Hf₂Ta₂C₃ [#166], spin-orbit: if heavy by the Boltzmann equation for a metal (r2SCAN, scaled by Ziman's formula, with PBEsol's spin-orbit correction) => phonon-limited resistivity at 77 K from the Ziman formula (r2SCAN, including any spin-orbit correction) 2.27 μΩ·cm
SrCu₄Sn₂ [#140] by the Boltzmann equation for a metal (r2SCAN, scaled by Ziman's formula, with PBEsol's spin-orbit correction) => phonon-limited resistivity at 77 K from the Ziman formula (r2SCAN, including any spin-orbit correction) 3.12 μΩ·cm
In₃Te₂Se₂ [#12] by the Boltzmann equation for a metal (r2SCAN, scaled by Ziman's formula, with PBEsol's spin-orbit correction) => phonon-limited resistivity at 77 K from the Ziman formula (r2SCAN, including any spin-orbit correction) 17.29 μΩ·cm
Sn4As3 [R-3m] by the Boltzmann equation for a metal (r2SCAN, scaled by Ziman's formula, with PBEsol's spin-orbit correction) => phonon-limited resistivity at 77 K from the Ziman formula (r2SCAN, including any spin-orbit correction) 4.76 μΩ·cm
Ta4SiC2 [Cmcm] by the Boltzmann equation for a metal (r2SCAN, scaled by Ziman's formula, with PBEsol's spin-orbit correction) => phonon-limited resistivity at 77 K from the Ziman formula (r2SCAN, including any spin-orbit correction) 10.37 μΩ·cm
ThTl₃ [#221] by the Boltzmann equation for a metal (r2SCAN, scaled by Ziman's formula, with PBEsol's spin-orbit correction) => phonon-limited resistivity at 77 K from the Ziman formula (r2SCAN, including any spin-orbit correction) 5.38 μΩ·cm
Ta₄W₃Ru [#47] by the Boltzmann equation for a metal (r2SCAN, scaled by Ziman's formula, with PBEsol's spin-orbit correction) => phonon-limited resistivity at 77 K from the Ziman formula (r2SCAN, including any spin-orbit correction) 1.12 μΩ·cm
Ta₅Se₂ [#139] by the Boltzmann equation for a metal (r2SCAN, scaled by Ziman's formula, with PBEsol's spin-orbit correction) => phonon-limited resistivity at 77 K from the Ziman formula (r2SCAN, including any spin-orbit correction) 12.26 μΩ·cm
BiCuSe [#31] by the Boltzmann equation for a metal (r2SCAN, scaled by Ziman's formula, with PBEsol's spin-orbit correction) => phonon-limited resistivity at 77 K from the Ziman formula (r2SCAN, including any spin-orbit correction) 16.22 μΩ·cm
Sc3P2Te [P63/mmc] by the Boltzmann equation for a metal (r2SCAN, scaled by Ziman's formula, with PBEsol's spin-orbit correction) => phonon-limited resistivity at 77 K from the Ziman formula (r2SCAN, including any spin-orbit correction) 1.72 μΩ·cm
Ta₅Ga₃ [#140] by the Boltzmann equation for a metal (r2SCAN, scaled by Ziman's formula, with PBEsol's spin-orbit correction) => phonon-limited resistivity at 77 K from the Ziman formula (r2SCAN, including any spin-orbit correction) 10.36 μΩ·cm
MgPt₅Si [#123] by the Boltzmann equation for a metal (r2SCAN, scaled by Ziman's formula, with PBEsol's spin-orbit correction) => phonon-limited resistivity at 77 K from the Ziman formula (r2SCAN, including any spin-orbit correction) 4.07 μΩ·cm
La₃SnO [#221] by the Boltzmann equation for a metal (r2SCAN, scaled by Ziman's formula, with PBEsol's spin-orbit correction) => phonon-limited resistivity at 77 K from the Ziman formula (r2SCAN, including any spin-orbit correction) 8.87 μΩ·cm
Sc₂Mg₃Os [#123] by the Boltzmann equation for a metal (r2SCAN, scaled by Ziman's formula, with PBEsol's spin-orbit correction) => phonon-limited resistivity at 77 K from the Ziman formula (r2SCAN, including any spin-orbit correction) 1.32 μΩ·cm
TaNiB [#63] by the Boltzmann equation for a metal (r2SCAN, scaled by Ziman's formula, with PBEsol's spin-orbit correction) => phonon-limited resistivity at 77 K from the Ziman formula (r2SCAN, including any spin-orbit correction) 2.87 μΩ·cm
La₃HfPd₁₂ [#229], spin-orbit: if heavy by the Boltzmann equation for a metal (r2SCAN, scaled by Ziman's formula, with PBEsol's spin-orbit correction) => phonon-limited resistivity at 77 K from the Ziman formula (r2SCAN, including any spin-orbit correction) 2.14 μΩ·cm